First-principles data

* low quartz (silica), B–Cu complex (B$_{\mathrm{Si}}$–Cu$_{\mathrm{i}}$), total spin moment of 1 μB in the -1 charge state and 0 μB in the -2 charge state, with a metastable structure in the -2 charge state: DD-r²SCAN (remark: one charge is never the lowest (negative U); such values missed their lab check) relaxation energy in charge state -1, from the equilibrium geometry of charge state -2 1.60 eV, Huang–Rhys factor S for relaxation in charge state -1 from the geometry of charge state -2 37, effective phonon frequency ħΩ for charge state -1 in the -1/-2 configuration coordinate diagram 36 meV, relaxation energy in charge state -2, from the equilibrium geometry of charge state -1 1.73 eV, Huang–Rhys factor S for relaxation in charge state -2 from the geometry of charge state -1 37, effective phonon frequency ħΩ for charge state -2 in the -1/-2 configuration coordinate diagram 40 meV
* HZO (space group Pc, monoclinic), Ga–vacancy complex (Ga$_{\mathrm{Hf}}$–Vac$_{\mathrm{O}}$), O position, neighbour shell 2 Hf + 1 Zr averaging 2.11 Å, spin moment 1 μB at q = 0, 0 μB at q = -1: HSE06 (remark: one charge is never the lowest (negative U); such values missed their lab check) relaxation energy in charge state 0, from the equilibrium geometry of charge state -1 1.72 eV, relaxation energy in charge state -1, from the equilibrium geometry of charge state 0 1.60 eV
* m-hafnium oxide, N–Ta complex (N$_{\mathrm{O}}$–Ta$_{\mathrm{Hf}}$), O site with Hf coordination number 4 and average bond distance 2.20 Å, supercell moment 0 μB for charge 0, 1 μB for charge -1: HISS (remark: such values missed their lab check) relaxation energy in charge state 0, from the equilibrium geometry of charge state -1 0.96 eV, Huang–Rhys factor S for relaxation in charge state 0 from the geometry of charge state -1 16, effective phonon frequency ħΩ for charge state 0 in the 0/-1 configuration coordinate diagram 53 meV, relaxation energy in charge state -1, from the equilibrium geometry of charge state 0 0.92 eV, Huang–Rhys factor S for relaxation in charge state -1 from the geometry of charge state 0 16, effective phonon frequency ħΩ for charge state -1 in the 0/-1 configuration coordinate diagram 50 meV
* aluminum arsenide, interstitial H atom (H$_{\mathrm{i}}$), spin magnetic moments of 0 and 1 μB in charge states +1 and 0, respectively: HISS (remark: one charge is never the lowest (negative U); such values missed their lab check) relaxation energy in charge state +1, from the equilibrium geometry of charge state 0 1.97 eV
* hexagonal La2O3 (space group P-3m1), Ni on La's site, net spin 6 μB at charge +3 and 5 μB at charge +2: r2SCAN (remark: the same atoms are lower as another defect; the spin is unsure; one charge would lose its carrier to a band; from an extrapolated curve; such values missed their lab check) relaxation energy in charge state +3, from the equilibrium geometry of charge state +2 0.55 eV, Huang–Rhys factor S for relaxation in charge state +3 from the geometry of charge state +2 27
* bixbyite indium oxide, Se substituting for O (Se$_{\mathrm{O}}$), spin magnetic moments of 0 and 1 μB in charge states +2 and +1, respectively: HISS (remark: one charge is never the lowest (negative U); from an extrapolated curve; such values missed their lab check) relaxation energy in charge state +1, from the equilibrium geometry of charge state +2 1.67 eV, Huang–Rhys factor S for relaxation in charge state +1 from the geometry of charge state +2 66
* 4H-silicon carbide, Mg–vacancy complex (Mg$_{\mathrm{Si}}$–Vac$_{\mathrm{Si}}$), Si_k–Si_k site pair, M(q = +1) = 1 μ_B, M(q = 0) = 0 μ_B: HISS (remark: the spin is unsure; may be a broken-symmetry spin state; the same atoms are lower as another defect; such values missed their lab check) relaxation energy in charge state +1, from the equilibrium geometry of charge state 0 0.45 eV, Huang–Rhys factor S for relaxation in charge state +1 from the geometry of charge state 0 7.5, effective phonon frequency ħΩ for charge state +1 in the +1/0 configuration coordinate diagram 54 meV, relaxation energy in charge state 0, from the equilibrium geometry of charge state +1 0.53 eV, Huang–Rhys factor S for relaxation in charge state 0 from the geometry of charge state +1 8.1, effective phonon frequency ħΩ for charge state 0 in the +1/0 configuration coordinate diagram 60 meV
* zinc blende boron arsenide, interstitial Au atom (Au$_{\mathrm{i}}$): HSE06 (remark: a lower state may be missing; a charge may not be stable; unreliable, as a larger cell changes the relaxation energy greatly; this method missed its lab check on levels) Franck–Condon relaxation energy on hole trapping by the 0 charge state 0.38 eV, mean phonon energy of the q → q + 1 hole-capture transition with q = 0 23 meV
* indium phosphide, Ta substituting for In (Ta$_{\mathrm{In}}$), spin magnetic moments of 0 and 1 μB in charge states +2 and +1, respectively: r2SCAN (remark: such values missed their lab check) relaxation energy in charge state +2, from the equilibrium geometry of charge state +1 0.13 eV, Huang–Rhys factor S for relaxation in charge state +2 from the geometry of charge state +1 5.7, effective phonon frequency ħΩ for charge state +2 in the +2/+1 configuration coordinate diagram 20 meV, relaxation energy in charge state +1, from the equilibrium geometry of charge state +2 0.13 eV, Huang–Rhys factor S for relaxation in charge state +1 from the geometry of charge state +2 5.6, effective phonon frequency ħΩ for charge state +1 in the +2/+1 configuration coordinate diagram 20 meV
* wurtzite AlN (space group P63mc), Os on Al's site, net spin 1 μB at charge 0 and 2 μB at charge -1: DD-r²SCAN (remark: such values missed their lab check) relaxation energy in charge state 0, from the equilibrium geometry of charge state -1 0.71 eV, Huang–Rhys factor S for relaxation in charge state 0 from the geometry of charge state -1 9.9, effective phonon frequency ħΩ for charge state 0 in the 0/-1 configuration coordinate diagram 63 meV, relaxation energy in charge state -1, from the equilibrium geometry of charge state 0 0.72 eV, Huang–Rhys factor S for relaxation in charge state -1 from the geometry of charge state 0 10, effective phonon frequency ħΩ for charge state -1 in the 0/-1 configuration coordinate diagram 61 meV
* IGZO (space group P2/m, monoclinic), N–Zn complex (N$_{\mathrm{O}}$–Zn$_{\mathrm{Ga}}$), cation-ordered structure, O site coordinated by 2 Ga + 2 Zn, average distance 1.99 Å, total magnetic moment 2 μB for q = 0 and 1 μB for q = -1, metastable configuration for q = -1: DD-r²SCAN (remark: one charge is never the lowest (negative U); the pair isn't bound at some charges; such values missed their lab check) relaxation energy in charge state 0, from the equilibrium geometry of charge state -1 0.83 eV, Huang–Rhys factor S for relaxation in charge state 0 from the geometry of charge state -1 23, effective phonon frequency ħΩ for charge state 0 in the 0/-1 configuration coordinate diagram 30 meV, relaxation energy in charge state -1, from the equilibrium geometry of charge state 0 0.97 eV, Huang–Rhys factor S for relaxation in charge state -1 from the geometry of charge state 0 24, effective phonon frequency ħΩ for charge state -1 in the 0/-1 configuration coordinate diagram 34 meV
* Si2N2O (space group Cmc21), Sb on Si's site, net spin 0 μB at charge -1 and 1 μB at charge -2: r2SCAN (remark: one charge is never the lowest (negative U); the same atoms are lower as another defect; such values missed their lab check) relaxation energy in charge state -1, from the equilibrium geometry of charge state -2 1.67 eV, Huang–Rhys factor S for relaxation in charge state -1 from the geometry of charge state -2 56, effective phonon frequency ħΩ for charge state -1 in the -1/-2 configuration coordinate diagram 26 meV, relaxation energy in charge state -2, from the equilibrium geometry of charge state -1 1.45 eV, Huang–Rhys factor S for relaxation in charge state -2 from the geometry of charge state -1 36, effective phonon frequency ħΩ for charge state -2 in the -1/-2 configuration coordinate diagram 36 meV